compound & case & theory & remark & intrinsic activation energy of the surface step, from the adsorbed reactant [eV] & ETS relative to the gas-phase reactant [eV] \\
\hline
the reaction IrCp(CO)2* → Ir(cyclo[CCHCHCHCH])(CO)2* + H* on Ir(111) precovered with 7.4 O per nm² & 1.61 nm² cell & RPBE//rev-vdW-DF2 & the barrier may be far too high, as the path may not begin at the reactant's lowest pose & 2.06 & 1.80 \\